First-principles data

compound; case; method; remark; result
bare CoSi2(111), ending in a Si-Co-Si trilayer; I atom (bonded to Co and Si of the surface) of reacted TiI4 (split into I3Ti (on Co and Si) and I (on Co and Si)), coverage 0.91 per nm²; PBEsol ΔSCF on r2SCAN+rVV10 geometries; "its lab check passed, but had no case like this; other products may be lower"; EB(I 3d5/2) (EF = 0, calibrated to one experimental line) 619.54 eV
clean Ru(0001) surface; "I atom (bonded to Ti, and to 3 Ru of the surface; one of 2 alike) of intact adsorbed TiI4, coverage 0.99 per nm²"; r2SCAN ΔSCF on r2SCAN+rVV10 geometries; "its lab check passed, but had no case like this; partly dissociated, with a bond stretched by over 18%; at best metastable, as a reacted form is lower"; EB(I 3d5/2) (EF = 0, calibrated to one experimental line) 620.10 eV
pristine monoclinic ZrO2(-111); I atom (bonded to Hf, and to 2 Zr of the surface) of intact adsorbed HfI4, coverage 0.75 per nm²; PBEsol ΔSCF on r2SCAN+rVV10 geometries; its lab check passed, but had no case like this; I 3d5/2 BE (vs. E_vac of the adsorbate-free surface, one-point calibration to experiment) 624.53 eV
NH2/H-terminated Si(100)-(2×1) (one of each per dimer, all NH2 on the same side of the dimer row); "I atom (in H2ISi; bonded to Si) of reacted SiH2I2 (split into H2ISi (on N) and I (with no bond to the surface)), coverage 0.85 per nm²"; r2SCAN ΔSCF on r2SCAN+rVV10 geometries; "its lab check passed, but had no case like this; other products may be lower"; I 3d5/2 BE (vs. E_vac of the adsorbate-free surface, one-point calibration to experiment) 624.88 eV
bare W(110); I atom (bonded to 3 W of the surface) of reacted TiI4 (split into I3Ti (on W) and I (on W)), coverage 0.88 per nm²; r2SCAN ΔSCF on r2SCAN+rVV10 geometries; "its lab check passed, but had no case like this; other products may be lower"; EB(I 3d5/2) (EF = 0, calibrated to one experimental line) 620.44 eV
bare Si0.5Ge0.5(100), with buckled dimers (p(2×2)); I atom (bonded to Si) of intact adsorbed SiH2I2, coverage 0.82 per nm²; r2SCAN ΔSCF on r2SCAN+rVV10 geometries; "its lab check passed, but had no case like this; one random arrangement of the alloy; at best metastable, as a reacted form is lower; less sure, as electrons probably drifted into a level that the hole pulls down"; I 3d5/2 BE (vs. E_vac of the adsorbate-free surface, one-point calibration to experiment) 625.70 eV
clean Pt(111) surface; "I atom (bonded to 3 Pt of the surface; one of 2 alike) of reacted SiH2I2 (split into SiH (on Pt), H (on Pt) and 2 × I (on Pt)), coverage 0.94 per nm²"; PBEsol ΔSCF on r2SCAN+rVV10 geometries; "its lab check passed, but had no case like this; other products may be lower"; EB(I 3d5/2) (EF = 0, calibrated to one experimental line) 619.64 eV
hydroxylated monoclinic HfO2(-111) surface (2.3 terminal OH/nm², 2.3 bridging OH/nm²); "I atom (bonded to Si; one of 2 alike) of intact adsorbed SiI4, coverage 0.76 per nm²"; PBEsol ΔSCF on r2SCAN+rVV10 geometries; "its lab check passed, but had no case like this; partly dissociated, with a bond stretched by over 18%; at best metastable, as a reacted form is lower"; I 3d5/2 BE (vs. E_vac of the adsorbate-free surface, one-point calibration to experiment) 624.89 eV